| Crystal | Symmetry | System | Theory | Remark | Result |
|---|---|---|---|---|---|
| amorphous InGaZnO₄ with a low mass density of 5.53 g cm⁻³ | - | O atom (bonded to 2 In and 1 Ga; 3.20 Å from the defect) at an O vacancy (charge +2; the missing O was bonded to 2 In, 1 Ga and 1 Zn; nearest metals Ga at 2.2 Å, In at 2.3 Å, In at 2.6 Å, Zn at 3.7 Å and Zn at 3.7 Å) | r2SCAN | such values missed their lab check; a learned potential made the glass; includes a lasting rearrangement of the glass | quadrupole coupling C_Q of ¹⁷O 3.33 MHz; field-gradient asymmetry η 0.18 |
| Ni₂B | I4/mcm | - | r2SCAN | not checked against measurements | squared Drude plasma energy (along a) 22.1 eV²; squared Drude plasma energy (along c) 33.2 eV² |